compound  symmetry  system  functional  result
orthorhombic Sr₂AuZn₄Ge₃  #21  Sr-site La (La_Sr), 1 out of 6  DFT-PBEsol  electronic DOS in a window of about ±0.4 eV centered on the Fermi energy 0.302 states/eV per atom
monoclinic Hf₆C₃N₂O(100) surface  #12  slab thickness = 20.5 Å  DFT-PBEsol  calculated band gap 0.00 eV